Computed values

the reaction Ir(EtCp)(cod)* → Ir(cyclo[CCH2CH2CHCHCH2CH2CH])(EtCp)* + H* on Ir(211) precovered with 5.5 H per nm², 1.82 nm² cell, cod: 1,5-cyclooctadiene; r2SCAN+rVV10//rev-vdW-DF2 (remark: the same calculation in rev-vdW-DF2 missed its lab check on clean surfaces' barriers; the barrier may be far too high, as the path may not begin at the reactant's lowest pose; any barrier to entering the layer is left out); energy of the transition state relative to the gas-phase reactant -3.06 eV
diamond-cubic germanium [Fd-3m], phosphorus at an interstitial site, charge -1; HSE06 (remark: rough, as its electronic state depends on the k-points; rough, as an atom is too loosely held to be harmonic); stretching force constant between P and Ge (the 2 nearest Ge) 12.2 eV/Å²; stretching force constant between P and Ge (the 3rd to 4th nearest Ge) 1.5 eV/Å²; stretching force constant between P and Ge (the 5th to 6th nearest Ge) 0.7 eV/Å²